{"formula": "hydroxylated monoclinic ZrO2(001) with 7.5 μ-OH per nm², after adsorbing 7.5 HCl/nm²", "case": "1.07 nm² supercell", "xc": "r²SCAN+rVV10", "remark": "a rebuilt layer, which a real surface needn't reach; from a provisional projection", "average Cl–Zr ICOHP of added Cl bonded to 1 Zr [eV]": -3.46, "ICOBI bond index of the Cl–Zr bonds, averaged over added Cl with Zr coordination number 1": 0.57}